{"formula": "ScLiSeS", "sg": "P6̄m2", "case": "3 + 3 superlattice", "xc": "PBEsol", "formation energy [eV/atom]": -1.53}
{"formula": "Re₄Nb₂TiTa", "sg": "P2/m", "case": "1 + 1 superlattice", "xc": "PBE", "remark": "doubtful: it includes the strain energy of another functional's geometry", "formation energy [eV/atom]": -0.22}
{"formula": "GaAlCO", "sg": "R3m", "case": "1 + 1 superlattice", "xc": "PBEsol", "formation energy [eV/atom]": -0.83}
{"formula": "InSe (indium monoselenide)", "case": "nanosheet", "xc": "PBE+D3(BJ)", "formation energy [eV/atom]": -0.41}
{"formula": "AsSbSe₂Te", "case": "nanosheet, two layers, turned 180°, Se over As", "xc": "PBE+D3", "remark": "doubtful", "electron affinity [eV]": 4.61}
{"formula": "ordered In₀.₅Ga₀.₂₅Al₀.₂₅As₀.₅P₀.₅", "sg": "Pmm2", "case": "1 + 1 superlattice", "xc": "PBE0@PBE", "computed band gap [eV]": 2.26}
{"formula": "VGeO₄", "sg": "P4̄2₁m", "case": "2 + 2 superlattice", "xc": "r²SCAN", "remark": "doubtful", "hole mass (harmonic mean over directions) [m_e]": 3.823}
{"formula": "ordered HgSi₀.₅Ge₀.₅N₂", "sg": "P3m1", "case": "1 + 1 superlattice", "xc": "MACE-MPA-0 (machine-learned potential)", "elastic constant C44 [GPa]": 34.28}
{"formula": "CdSnSeS", "sg": "P3m1", "case": "3 + 3 superlattice", "xc": "PBEsol", "volume [Å³/atom]": 23.0}
{"formula": "Cu2ScGaO4", "sg": "P-6m2", "case": "2 + 2 superlattice", "xc": "PBEsol", "formation energy [eV/atom]": -1.90}
{"formula": "Li₃PSe₂S₂", "sg": "Fmm2", "case": "1 + 1 superlattice", "xc": "PBE", "density [g/cm³]": 2.633, "mean distance to the nearest neighbour [Å]": 2.267, "lattice constant a [Å]": 8.160, "lattice constant b [Å]": 8.188, "lattice constant c [Å]": 10.34, "mean distance from Se to its 4 nearest neighbours [Å]": 2.479}
{"formula": "AlBNAs", "sg": "P3m1", "xc": "PBEsol", "volume [Å³/atom]": 12.4}
{"formula": "H₂Cd₂O₂BrCl", "sg": "P3m1", "case": "2 + 2 superlattice", "xc": "PBEsol", "hole mass (harmonic mean over directions) [m_e]": 0.873}
{"formula": "Al2AsP", "sg": "R3m", "case": "1 + 1 superlattice", "xc": "PBE0", "computed band gap [eV]": 2.78}
{"formula": "BiSnSbTe₄", "case": "nanosheet", "xc": "LDA", "formation energy [eV/atom]": -0.16}
{"formula": "Cd₂PCl", "case": "nanosheet, two layers, parallel, Cd over Cd", "xc": "HSE06", "remark": "doubtful", "electron affinity [eV]": 4.60}